PbMg5Se6 (C2/m)
functional: SevenNet-l3i5 (machine-learned potential)
lowest zone-centre optic mode frequency (negative when imaginary): 55.49 cm-1

In2Ga2AlN5 (R3m)
functional: GFN1-xTB (tight binding)
lowest zone-centre optic mode frequency (negative when imaginary): 47.19 cm-1

rhombohedral Nb$_2$Fe$_3$Sn$_2$ (R3m)
functional: MACE-MPA-0 (machine-learned potential)
lowest zone-centre optic mode frequency (negative when imaginary): 116.4 cm-1

InGaPSb (P21/m)
functional: PET-MAD-S 1.6 (machine-learned potential)
lowest zone-centre optic mode frequency (negative when imaginary): 25.24 cm-1

orthorhombic Zr$_4$Mo$_4$Al$_3$Ga (Amm2), (001) plane strained biaxially by +2.4%, remaining dimensions unchanged
functional: PET-OMat-S (machine-learned potential)
lowest zone-centre optic mode frequency (negative when imaginary): 63.20 cm-1

SrZnSn (P63/mmc)
functional: DFT-PBEsol
lowest zone-centre optic mode frequency (negative when imaginary): 43.42 cm-1

Rb2AuF (R-3m)
functional: DFT-PBEsol
lowest zone-centre optic mode frequency (negative when imaginary): 55.55 cm-1
ε$_∞$ (isotropic average): 3.626
directionally averaged long-wavelength refractive index: 1.904
birefringence n$_∥$ − n$_⊥$ relative to the optic axis: -0.249

rhombohedral K$_3$Cu$_3$P$_2$ (R$\bar{3}$m)
functional: DFT-r2SCAN
lowest zone-centre optic mode frequency (negative when imaginary): 79.72 cm-1

triclinic VS$_2$IBr (P$\bar{1}$)
functional: r2SCAN+D3(BJ)
lowest zone-centre optic mode frequency (negative when imaginary): 66.21 cm-1

rhombohedral Ge$_5$C$_3$ (R3m)
functional: DFT-HSE06
lowest zone-centre optic mode frequency (negative when imaginary): 53.15 cm-1

orthorhombic Cs$_4$Mg$_2$SnSi (Amm2)
functional: DFT-r2SCAN
lowest zone-centre optic mode frequency (negative when imaginary): 33.34 cm-1

GaBiSe (P21/m)
functional: r2SCAN+D3(BJ)
lowest zone-centre optic mode frequency (negative when imaginary): 42.12 cm-1

cubic KNa$_3$TiS$_4$ (P$\bar{4}$3m)
functional: PET-MAD-S 1.6+D3(BJ) (machine-learned potential)
lowest zone-centre optic mode frequency (negative when imaginary): 48.13 cm-1

cubic ZrCu$_2$Hg (Fm$\bar{3}$m)
functional: PBEsol+SOC
lowest zone-centre optic mode frequency (negative when imaginary): 130.8 cm-1

rhombohedral BeSn$_4$SSe$_4$ (R3m), with the lattice vectors of BeZn$_4$SSe$_4$
functional: PET-OMat-S (machine-learned potential)
lowest zone-centre optic mode frequency (negative when imaginary): -65.45 cm-1

Cd3Zn4Se7 (R3m), +2% biaxial strain in the (0001) plane, other dimensions held
functional: Stillinger-Weber (force field)
lowest zone-centre optic mode frequency (negative when imaginary): 27.09 cm-1